DFT results

corundum (Al2O3), Fe_i defect, 0 charge state, S = 1, near-S6 symmetry
functional: HSE06
net spin on all the Al atoms: -0.07 electrons
net spin on all the Fe atoms: 1.96 electrons
net spin on all the O atoms: 0.11 electrons